Simulation summary

At the r2SCAN level, the neutral $\mathrm{V_{Ni}}$ defect (site 1 of 2) in MoPtNi$_{2}$ [Pnma, orthorhombic] (32-atom supercell, elemental reference states) shows a defect formation energy of 1.44 eV.